Simulation summary

1. bare W(110) slab, surface W atom (bonded to 10 W, and to 3 C of the adsorbate; 0.1 Å above the adsorbate-free surface's top heavy atom) beside intact adsorbed Mo(C6H6)2, coverage 0.88 per nm²: r2SCAN+rVV10 (remark: partly dissociated, with a bond stretched by over 18%) length of the shortest tungsten–tungsten bond 2.74 Å, longest W–W bond length 3.15 Å, minimum substrate–adsorbate bond length d(W–C) 2.11 Å, W-C bond length to adsorbate (max) 2.45 Å